Crystal	Symmetry	Method	Remark	net spin moment [μB per atom]
NaAgF₃	Cc	HSE06 hybrid DFT	-	0.0
Hf₄CuSi₄	C2/m	r2SCAN meta-GGA	-	0.0
CoFeO(PO₄)	Pnma	r2SCAN+U	-	0.0
LiHo4CoO8	C2/m	r2SCAN+U	4f moments left out	0.0
In₂Te₃	Imm2	HSEsol	-	0.0
LaEr₃S₆	P2₁/m	r2SCAN meta-GGA	4f moments left out	0.0
ThZn₄	I4/mmm	DFT (PBE)	-	0.0
CsRbMgPb	P4/nmm	r2SCAN meta-GGA	-	0.0
Fe(OH)Cl	I-4	r2SCAN meta-GGA	-	0.0
Cs₃Ba₂As₂I	P4/nmm	DFT (PBE)	-	0.0
RbAgCrF₆	F4̄3m	r2SCAN+U	-	0.2
TaWSe₄	Pm	r2SCAN+rVV10	-	0.0
ordered KNa₀.₅Li₀.₅O	Ibam	r2SCAN meta-GGA	-	0.0
HfPtAl	P6₃/mmc	r2SCAN meta-GGA	the magnetic order is undecided	0.1
MnVReO7	R3	r2SCAN meta-GGA	-	0.0
Rb₂NaRhF₆	Fm3̄m	r2SCAN+rVV10	-	0.0